Calculated properties

crystal & symmetry & case & method & a-axis length [Å] & unit-cell edge length b [Å] & length of lattice vector c [Å] & mean dopant-site bond length (CN = 4) [Å] & lattice volume change on a per-atom basis [%] \\
\hline
Cd4Zn3S7 & Imm2 & Sb substituting for S (site 4 of 7), 1 in 14 & DFT (r2SCAN) & 3.991 & 3.972 & 41.20 & 2.661 & 2.572 \\